{"compound": "cesium barium antimonide (CsBaSb₄)", "space_group": "Pm, no. 6", "method": "PET-OMat-S (machine-learned potential)", "mean atomic volume [A^3/atom]": 41.4}
{"compound": "2H-gallium(III) antimonide", "method": "DFT (PBEsol)", "mean atomic volume [A^3/atom]": 28.5}